First-principles data

monoclinic Cr16O23 in C2, No. 5
functional: r2SCAN+U
ΔH_f: -2.29 eV atom⁻¹

orthorhombic Ca2Ga2O5 in Ima2, No. 46
functional: HSE
average volume per atom: 12.1 Å³ per atom

cubic lanthanum polonide in Fm-3m, No. 225
functional: r2SCAN, for the best-conducting or the mean polarisation
remark: above a zero of ε1 at 1.94 eV that is too damped to count
lowest plasmon energy for the electric field along the most conductive direction or averaged over directions: 9.77 eV

La3Cu3BiSb3 in R3c, (02-21) surface
functional: r²SCAN
remark: may be polar
surface energy: 1.02 J m-2

Zr3NiAl2N in Fd-3m, (111) surface, no spin
functional: GGA-PBEsol
surface energy: 2.07 J m-2

orthorhombic AZTS in C222_1, No. 20
functional: r²SCAN
net magnetic moment μ: 0.00 μB/atom

KBiTe2 in R-3m, temperature: 600, bands: hse06, carriers: holes, doping: 19
functional: AMSET without the carriers' screening of phonons (r2SCAN's bands fitted to HSE06's, with spin-orbit coupling)
Seebeck coefficient calculated with AMSET at 600 K and a hole concentration of 10¹⁹ cm⁻³: 535 μV K⁻¹
AMSET power factor S²σ at optimal hole doping at 600 K: 7.1 μW/(cm K²)
doping-optimised p-type AMSET power factor along the most favourable axis at 600 K: 10.1 μW/(cm K²)
AMSET p-type PF_best/PF_worst at 600 K and the optimal doping for the best axis: 8.5
p-type zT_max at 600 K for an assumed κ_lat: 0.37

orthorhombic ScGeSbTe4 in Pnma, No. 62, temperature: 900, bands: hse06, doping: 19
functional: Boltzmann transport in two models of scattering (r2SCAN's bands fitted to HSE06's, with spin-orbit coupling)
two-signed S(900 K): 0.0 μV K⁻¹